crystal & space group & system & theory & E_surf [J m-2] \\
\hline
tetragonal Y₅PtAu₄ intermetallic & P4/mmm, #123 & (101) slab, 13.9 Å slab & PET-OMat-S (machine-learned potential) & 1.03 \\